crystal; symmetry; theory; result
MgZr2Cu2 intermetallic; P4/mbm, No. 127; DFT (r2SCAN); "theoretical density 6.14 g cm⁻³; signed distance to the hull of all other phases (positive above) 16 meV atom⁻¹; cohesive energy E_c 4.31 eV atom⁻¹; density of states at the Fermi energy 0.76 per eV per atom"
PbAl2S3; P-3m1; DFT (r2SCAN); "theoretical density 4.31 g cm⁻³; cohesive energy E_c 4.14 eV atom⁻¹; density of states at the Fermi energy 0.13 per eV per atom"